Computed values

A F–F defect pair (FO–FO) in rutile (O2Ti) (charge +1, spin 1/2, about C1 symmetry, nucleus: Ti with 6 O at 1.86 to 2.03 Å, 2.87 Å from the atom with the most spin) was studied in HSE06 (remark: hardly checked against measurements for such a metal; this charge is never the stable one; much of the isotropic part may be the PAW potential's error; the orbital term is left out, and may be large), where its isotropic ⁴⁷Ti hyperfine coupling a equals 1.50 MHz.